{"compound": "CaAuSb", "space_group": "P63mc", "system": "(10-10) surface, 16.1 Å film", "method": "HSE06", "ionization potential [eV]": 4.2}
{"compound": "Li2KSb", "system": "slab cut parallel to the (010) plane, ~14 Å thick, indexed on the ordered crystal's axes, outermost Li replaced by Ag", "method": "TM", "ionization potential [eV]": 3.6}
{"compound": "CoPTe(100) surface", "space_group": "Pmn21", "system": "thickness t = 5.4 Å", "method": "HSE06", "ionization potential [eV]": 5.1}
{"compound": "ZnLiNaO2(100) surface", "space_group": "C2/m", "system": "thickness t = 5.3 Å", "method": "PBEsol", "ionization potential [eV]": 3.9}